{"formula": "Mn3Sn", "sg": "P63/mmc", "case": "(0001) surface, 6.4 Å film", "xc": "DFT (PBE)", "work function Φ [eV]": 4.0}
{"formula": "Cd2AsI", "sg": "P3m1", "xc": "PET-OMAD-S+D3(BJ) (machine-learned potential)", "K_0 [GPa]": 32}